Calculated properties

According to DFT-HSE06, a vanadium dopant on a Zr site in amorphous zirconium-oxygen (33.3 at.% Zr and 66.7 at.% O) (mean over sites) (remark: this method missed its lab check; a learned potential made the glass) has a vertical CTL (+1 → 0) vs. VBM of 2.96 eV, an E_CBM − ε_vert(+1→0) of 2.25 eV, a vertical CTL (0 → +1) vs. VBM of 0.68 eV, an E_CBM − ε_vert(0→+1) of 4.53 eV, a vertical CTL (0 → -1) vs. VBM of 4.02 eV and an E_CBM − ε_vert(0→-1) of 1.19 eV.
At the DFT-HSE06 level, a Mo dopant on a Si site (Mo_Si) in amorphous silicon-oxygen (33.3 at.% Si and 66.7 at.% O) (mean over sites) (remark: this method missed its lab check; a learned potential made the glass; HSE06 spreads holes too much in silica) shows a vertical CTL (0 → +1) vs. VBM of 2.01 eV, an E_CBM − ε_vert(0→+1) of 5.48 eV, a vertical CTL (-1 → 0) vs. VBM of 4.07 eV and an E_CBM − ε_vert(-1→0) of 3.42 eV.